Calculated properties

With transition-state theory on r²SCAN+rVV10 (no better than guessing on published processes), we obtain for the initial uptake of Mo(CO)6 after the inhibitor pivalic acid (100 Pa; a layer with a one-molecule gap in each cell wherever it stays) on clean Mo(110) vs. a-Si₃N₄ bearing 4.3 NH₂/nm² and 4.3 NH/nm² (partial pressure of the precursor: 10 Pa) (remark: this method missed its lab check on sticking probabilities; first steps on ideal surfaces, not a film's selectivity; one patch of a glass that a learned potential made; the slab has a lower form; this approach missed its lab check on selectivity; uptake on Mo(110) is rough) a log10 of the uptake selectivity for Mo(110) over Si₃N₄ (ratio of rates) at 150 °C of 14.5, a log10 of the uptake selectivity for Mo(110) over Si₃N₄ (ratio of rates) at 250 °C of 12.5 and a log10 of the uptake selectivity for Mo(110) over Si₃N₄ (ratio of rates) at 350 °C of 11.1.